According to HISS, a Si dangling bond (backed by two Si and one Ge, a model of the Pb1 centre) with added S near the interface of SiO₂/Si₀.₇₅Ge₀.₂₅(001) interface with the Si₀.₇₅Ge₀.₂₅ strained to Si (1.0 Å deep in Si₀.₇₅Ge₀.₂₅, measured from interface 1) (remark: one site in one model; the site was built around H, so may be tight; a lower structure may be missing; the passivant also bonds to other atoms; its depth differs with its charge; not checked against measurements) has an energy required to remove the S atom to a free neutral atom at fixed defect charge -1 of 4.15 eV and a binding energy relative to an isolated S atom with the Fermi level at the conduction band minimum of Si₀.₇₅Ge₀.₂₅ (positive = bound) of 4.15 eV.